Calculated properties

When N on Ga's site in wurtzite GaN [P63mc] (charge +3, spin 1/2, about Cs symmetry, nucleus: N with 3 Ga at 1.92 to 1.95 Å, with the most spin) is calculated with PBEsol on HSE06 geometries, the isotropic ¹⁴N hyperfine coupling a is 21.0 MHz, the axial ¹⁴N hyperfine coupling b (A∥ = a + 2b) is 31.7 MHz, the quadrupole coupling eQVzz/h of ¹⁴N is 3.21 MHz and the net spin on the atom (in its Voronoi cell) is 0.706 electrons.

When aqueous complex formation ([Co(H2O)6]^2+ + CH2N5^- = [Co(CH2N5)(H2O)5]^+ + H2O) (ligand, in any protonation state: 5-aminotetrazolate) is calculated with PBE0-D3(BJ)/SMD//B3LYP-D4 with 12 explicit outer waters (remark: the same calculation in ωB97M-V/SMD missed its lab check; the method's mean absolute error on like measurements is 2.2 log units), the log10 of the binding constant at 25 °C is 5.8.

We ran r2SCAN on H migration by the interstitial mechanism in Nb [Im-3m] (path: the lowest for long-range travel) (remark: an unconfirmed saddle) and found that its migration barrier is 0.13 eV.

When SiH3 adsorbed on Co/Si-terminated CoSi(100) (1.17 nm² of surface per periodic cell) is calculated with rev-vdW-DF2 (remark: not checked against measurements; at best metastable in rev-vdW-DF2), the mean formation energy per adsorbate (7.7 per nm², against SiH4(g) and H2(g)) is -0.67 eV and the mean formation energy per adsorbate (10.2 per nm², against SiH4(g) and H2(g)) is -0.10 eV.

When hexagonal wurtzite Al0.67Sc0.33N with a cation-site Ti fraction of 4.17% and an anion-site C fraction of 4.17% (zero external stress, single Al30Sc16Ti2C2N46 SQS cell, concerted ferroelectric switching via layered hexagonal geometry) is calculated with PBEsol (remark: the same calculation in r2SCAN+rVV10 missed its lab check; real films switch at far lower fields), the intrinsic coercive field from the path's steepest slope (forward) is 7.6 MV/cm and the intrinsic coercive field from the path's steepest slope (backward) is 6.4 MV/cm.

We ran RPBE on rescaled rev-vdW-DF2 geometries on Ni in place of one Al atom 2.7 Å below the Al-terminated γ-TiAl(110) surface (indices of the four-atom cell) (remark: the same calculation in rev-vdW-DF2 missed its lab check on pure metals) and found that its substitution energy (Ni taken from ferromagnetic solid Ni, Al returned to solid Al) is 0.25 eV and its segregation energy (from the like site 5.5 Å deep, negative if this site is favored) is -0.08 eV.

When an O atom (in CH3O3S; bonded to S; accepting an H bond from O) of reacted MeSO3H (split into CH3O3S (on Zr) and H (on O)) on hydroxylated monoclinic ZrO2(-111), with 4.5 bridging OH per nm² (coverage 0.75 per nm²) is calculated with r²SCAN on r²SCAN+rVV10 geometries (remark: other products may be lower), the Bader charge of O (ground state) is -1.34 e, the Bader charge of O (with the core hole, counting its charge) is -0.74 e and the adsorbate's gain of Bader electrons with the core hole (which overstates the charge transfer) is 0.14.

When the gas-phase dissociation nPrOH → CH2CH2OH + CH3 (parent molecule: 1-propanol) is calculated with CCSD(T)//ωB97X-D3(BJ) (remark: not checked against measurements), the bond dissociation energy at 0 K is 3.78 eV.